Calculated properties

Calculations on Lu3Au3Sb4 (I-43d) (temperature: 600, doping: 19) with scattering in proportion to the density of states in r2SCAN yield a thermoelectric power for 10¹⁹ electrons/cm³ at 600 K in the DOS scattering model of -317 μV K⁻¹ and a Seebeck coefficient at 600 K and a hole concentration of 10¹⁹ cm⁻³ (scattering rate proportional to the DOS) of 490 μV K⁻¹.

Calculations on a (112) slab of MgNiP (Pnma) (no spin) with r2SCAN meta-GGA yield a surface energy γ of 1.08 J/m2.

Calculations on cubic ytterbium difluoride with HSE06 hybrid DFT yield a calculated band-gap energy of 1.97 eV.

With r2SCAN meta-GGA, we obtain for ScFeGe (P-62m) a bulk elastic modulus of 111 GPa.